{"formula": "(100)-oriented La2Ni2In surface", "sg": "P4/mbm, #127", "case": "11.3 Å thin film", "xc": "PBEsol", "work function [eV]": 2.73}
{"formula": "(11-20)-oriented Ge2SiC surface", "sg": "P3m1, #156", "case": "8.8 Å thin film", "xc": "WC", "work function [eV]": 4.61}
{"formula": "(010)-oriented IrPtGeSi surface", "sg": "Pmc21, #26", "case": "12.2 Å thin film", "xc": "PBEsol", "work function [eV]": 4.92}
{"formula": "MnBr2", "case": "Li_{Mn} in a sheet, doped with 25% lithium", "xc": "PBE+U", "work function [eV]": 6.61}
{"formula": "(0001)-oriented In surface", "sg": "P63/mmc, #194", "case": "19.4 Å thin film", "xc": "revPBE", "work function [eV]": 3.70, "lab value": "In (I4/mmm): work function = 4.09 eV (polycrystal, photoelectric effect)"}
{"formula": "IrCuAl2", "sg": "Cmme", "case": "(110) surface, 6.5 Å film", "xc": "r2SCAN", "work function [eV]": 4.82}
{"formula": "(010)-oriented W2GeSi3 surface", "sg": "Amm2, #38", "case": "4.6 Å thin film", "xc": "PBEsol", "work function [eV]": 4.63}
{"formula": "(100)-oriented ZrTiSi2 surface", "sg": "Pmn21, #31", "case": "7.5 Å thin film", "xc": "PBE", "work function [eV]": 3.71}
{"formula": "(100)-oriented TiW2 surface", "sg": "Fmmm, #69", "case": "9.5 Å thin film", "xc": "PBE", "work function [eV]": 4.07}
{"formula": "WMoSi4", "case": "(100) film, about 8 Å thick ({001} on the underlying tetragonal axes), with As for the outermost Si", "xc": "PBEsol", "work function [eV]": 4.79}
{"formula": "(010)-oriented Co4HfZrSi4 surface", "sg": "C2/m, #12", "case": "7.4 Å thin film", "xc": "WC", "work function [eV]": 4.36}
{"formula": "NiTe", "case": "(10-10) film, about 10 Å thick, with Se for the outermost Te", "xc": "PBEsol", "work function [eV]": 5.08}